Computed values

compound  system  functional  remark  In 3d5/2 binding energy (referenced to the vacuum level of the adsorbate-free surface, calibrated to one measured line) [eV]
surface-hydroxylated bixbyite-structured In₂O₃(111) bearing 3.4 bridge-bonded OH per nm²  surface In atom (bonded to 5 O, and to Br of the adsorbate; 1.6 Å below the adsorbate-free surface's top heavy atom) beside reacted HBr (split into Br (on In) and H (on O)), adsorbed at an areal density of 0.56/nm²  r²SCAN ΔSCF on r²SCAN+rVV10 geometries  its lab check passed, but had no case like this; its calibration, in a metal, may not carry over; other products may be lower  448.88
bare InP(110)  surface In atom (bonded to 3 P, and to C of the adsorbate; level with the adsorbate-free surface's top heavy atom) beside the adsorbed product of the step ZnEt2 → ZnEt* + Et*, coverage 0.68 per nm²  HSE06 ΔSCF on r²SCAN+rVV10 geometries  its lab check passed, but had no case like this; its calibration, in a metal, may not carry over; the product may have lower forms  448.85
InAs(110) (clean surface)  surface In atom (bonded to 3 As, and to F of the adsorbate; 0.4 Å below the adsorbate-free surface's top heavy atom) beside the adsorbed product of the step WF6 → WF5* + F*, adsorbed at an areal density of 0.64/nm²  r²SCAN ΔSCF on r²SCAN+rVV10 geometries  its lab check passed, but had no case like this; its calibration, in a metal, may not carry over; the product may have lower forms  448.95